a single Rh adatom at a B step (with a triangular microfacet), with Zn in every second site of its edge, of Rh(111)
functional: transition-state theory on r²SCAN+rVV10 with PBEsol's prefactor
remark: this method missed its lab check on barriers; the adatom is metastable, as it's lower once it enters or rearranges the surface; the slab's magnetism may be an artefact; the added element's arrangement is assumed
rate per path of hopping along the step's foot (25 °C): 1100 s⁻¹
rate per path of hopping along the step's foot (100 °C): 78000 s⁻¹
rate per path of hopping along the step's foot (250 °C): 1e+07 s⁻¹
rate per path of hopping along the step's foot (400 °C): 1.5e+08 s⁻¹

one adsorbed molybdenum atom at a step with a triangular microfacet (B type) on the (0001) surface of ruthenium
functional: transition-state theory on PBEsol
remark: the same calculation in r2SCAN+rVV10 missed its lab check on barriers
rate per path of hopping along the step's foot (25 °C): 0.59 s⁻¹
rate per path of hopping along the step's foot (100 °C): 200 s⁻¹
rate per path of hopping along the step's foot (250 °C): 150000 s⁻¹
rate per path of hopping along the step's foot (400 °C): 6e+06 s⁻¹